Calculated properties

[DFT-PBEsol] MgHfZn2 (#225): lowest zone-center optical phonon frequency (negative if imaginary) = 144.6 cm⁻¹
[DFT-PBEsol] Au8Sb (#139): lowest zone-center optical phonon frequency (negative if imaginary) = 44.01 cm⁻¹